Calculated properties

trigonal ordered Sn0.25Ge0.625Si0.125 [No. 156] | r2SCAN | cell volume per atom: 25.4 A^3/atom
trigonal SnPb2SeTe2 [No. 164], +2.4% uniaxial strain along [11-20], other dimensions held | PBEsol | elastic strain energy: 4.509 meV atom⁻¹ | tension-positive uniaxial stress: 1.924 GPa